Calculated properties

1. tetragonal SiU3: LDA density of electronic states g(E) within roughly 0.2 eV on either side of the Fermi level 2.244 states/eV per atom
2. RuSn2 [I4/mcm, tetragonal], (100) surface, thickness t = 15.9 Å: r2SCAN+SOC density of electronic states g(E) within roughly 0.2 eV on either side of the Fermi level 0.682 states/eV per atom
3. CGeSi3 [R-3m, rhombohedral], (11-20) surface, thickness t = 3.6 Å: HISS (remark: doubtful) density of electronic states g(E) within roughly 0.2 eV on either side of the Fermi level 0.346 states/eV per atom
4. NbMo2Al8 [C2/m], (100) surface, 9.1 Å film: r2SCAN+D3(BJ)-ATM+SOC density of electronic states g(E) within roughly 0.2 eV on either side of the Fermi level 0.493 states/eV per atom
5. Cu2NiSn4 [C2/m, monoclinic]: PBEsol density of electronic states g(E) within roughly 0.2 eV on either side of the Fermi level 0.350 states/eV per atom, arithmetic mean of the Voigt and Reuss shear moduli 39.04 GPa, E_VRH 102.8 GPa, Poisson's ratio (Voigt–Reuss–Hill average) 0.317, polycrystalline longitudinal sound velocity 4.157 km/s, polycrystalline shear wave velocity 2.152 km/s
6. SiTi2 [I4/mcm, tetragonal], (100) surface, thickness t = 15.2 Å: SCAN+rVV10 density of electronic states g(E) within roughly 0.2 eV on either side of the Fermi level 0.678 states/eV per atom
7. Al3Rh [P63/mmc, hexagonal], (0001) surface, thickness t = 7.7 Å: HSE06 density of electronic states g(E) within roughly 0.2 eV on either side of the Fermi level 0.463 states/eV per atom
8. LuSn2 [Cmcm], (001) surface, 6.4 Å film: BEEF-vdW density of electronic states g(E) within roughly 0.2 eV on either side of the Fermi level 0.767 states/eV per atom
9. Hf2Te, (100) film, about 8 Å thick: r²SCAN density of electronic states g(E) within roughly 0.2 eV on either side of the Fermi level 0.812 states/eV per atom
10. CoNiPt2, (100) film, film thickness ca. 9 Å, Miller indices {110} referred to the underlying tetragonal lattice: HISS density of electronic states g(E) within roughly 0.2 eV on either side of the Fermi level 0.260 states/eV per atom, spin polarisation near the Fermi level -0.85 %, maximum spin magnetic moment on a single atom 2.624 μB
11. Cu8Si [I4/mmm]: HSE06 density of electronic states g(E) within roughly 0.2 eV on either side of the Fermi level 0.213 states/eV per atom
12. AgBrCl [Cm, monoclinic], sheet, 3-layer: LDA density of electronic states g(E) within roughly 0.2 eV on either side of the Fermi level 0.781 states/eV per atom
13. Ba2Sr2Zn, (001) film, about 13 Å thick (on the ordered crystal's own axes), with La for the outermost Sr: HSE12s density of electronic states g(E) within roughly 0.2 eV on either side of the Fermi level 1.737 states/eV per atom
14. CaGa2GePd [I4mm, tetragonal]: r²SCAN density of electronic states g(E) within roughly 0.2 eV on either side of the Fermi level 0.292 states/eV per atom
15. BaInRh2 [P63/mmc, hexagonal]: PBEsol density of electronic states g(E) within roughly 0.2 eV on either side of the Fermi level 0.740 states/eV per atom, arithmetic mean of the Voigt and Reuss shear moduli 26.63 GPa, E_VRH 70.67 GPa, single-crystal elastic constant C11 172.2 GPa, single-crystal elastic constant C12 85.92 GPa, single-crystal elastic constant C13 17.51 GPa
16. OTi3Zn2 [P4132, cubic], (001) surface, thickness t = 6.7 Å: PBEsol density of electronic states g(E) within roughly 0.2 eV on either side of the Fermi level 0.917 states/eV per atom
17. Ag4AlAu [Cmmm, orthorhombic], (010) surface, thickness t = 6.3 Å: MS0 (remark: doubtful: the k-mesh, or the interpolation on it, may be too coarse) density of electronic states g(E) within roughly 0.2 eV on either side of the Fermi level 0.395 states/eV per atom
18. La5RuSn2, (010) film, roughly 12 angstroms thick, using the ordered phase's crystallographic axes, outermost lanthanum atoms replaced by yttrium: HSE06 density of electronic states g(E) within roughly 0.2 eV on either side of the Fermi level 0.776 states/eV per atom
19. In5Pd6Zn [C2/m, monoclinic], (010) surface, thickness t = 6.8 Å: HSE06 (remark: doubtful: the k-mesh, or the interpolation on it, may be too coarse) density of electronic states g(E) within roughly 0.2 eV on either side of the Fermi level 0.310 states/eV per atom
20. Al3Au2Hf2RhZr [Amm2, orthorhombic], (010) surface, thickness t = 5.8 Å: optB88-vdW density of electronic states g(E) within roughly 0.2 eV on either side of the Fermi level 0.795 states/eV per atom
21. BiIn2NiPd [P3m1, trigonal], (11-20) surface, thickness t = 8.9 Å: HSE06 density of electronic states g(E) within roughly 0.2 eV on either side of the Fermi level 0.319 states/eV per atom
22. In6AsSb5 [Amm2], (010) surface, 8.9 Å film: HSE06 density of electronic states g(E) within roughly 0.2 eV on either side of the Fermi level 0.376 states/eV per atom
23. Ca2InPd [P4/mmm, tetragonal], (110) surface, thickness t = 9.9 Å: WC density of electronic states g(E) within roughly 0.2 eV on either side of the Fermi level 0.499 states/eV per atom
24. AuBiMg2Pd4 [R-3m, rhombohedral]: HSE12s density of electronic states g(E) within roughly 0.2 eV on either side of the Fermi level 0.280 states/eV per atom
25. Ge2LaMgPd2 [P-3m1, trigonal]: optB86b-vdW density of electronic states g(E) within roughly 0.2 eV on either side of the Fermi level 0.541 states/eV per atom
26. CaPtSn [P-62m, hexagonal]: HSE06 density of electronic states g(E) within roughly 0.2 eV on either side of the Fermi level 0.320 states/eV per atom
27. Ge6NiY2 [Amm2, orthorhombic], (010) surface, thickness t = 4.0 Å: LDA density of electronic states g(E) within roughly 0.2 eV on either side of the Fermi level 0.539 states/eV per atom
28. Al2Pt3 [P63/mmc, hexagonal], (0001) surface, thickness t = 19.4 Å: HSE06 density of electronic states g(E) within roughly 0.2 eV on either side of the Fermi level 0.224 states/eV per atom
29. Co3Cu [R-3m], (11-20) surface, 7.4 Å film: HSE06 (remark: doubtful: the cells may be in different spin or electronic states, so their differences needn't come from the stated change) density of electronic states g(E) within roughly 0.2 eV on either side of the Fermi level 0.213 states/eV per atom, spin polarisation near the Fermi level 27.56 %, maximum spin magnetic moment on a single atom 2.257 μB
30. Ag2Mg6Rh [P-3m1, trigonal]: WC density of electronic states g(E) within roughly 0.2 eV on either side of the Fermi level 0.381 states/eV per atom
31. Mo2TaTi [Cmcm, orthorhombic]: HSE03 density of electronic states g(E) within roughly 0.2 eV on either side of the Fermi level 1.143 states/eV per atom
32. Ca5Mg [P-6m2, hexagonal], (11-20) surface, thickness t = 3.8 Å: HSE06 density of electronic states g(E) within roughly 0.2 eV on either side of the Fermi level 1.097 states/eV per atom